First-principles data

Cu2CdHfSe2Te2 [Fmm2, orthorhombic]; HSE06; lowest optical phonon frequency at Γ (imaginary shown as negative): 41.61 cm-1
AgAu3In8 [Pm-3m, cubic]; LDA; volume: 22 Å3/atom
Mg2Hg3S5 [R-3m, rhombohedral]; optB86b-vdW; density of electronic states g(E) within roughly 0.2 eV on either side of the Fermi level: 0.335 states/eV per atom
La3ZnCd [Cmcm]; HSE06; longitudinal acoustic velocity (polycrystalline average): 3.214 km s⁻¹; speed of sound (shear waves, polycrystal): 1.851 km s⁻¹; θD^el: 194.4 K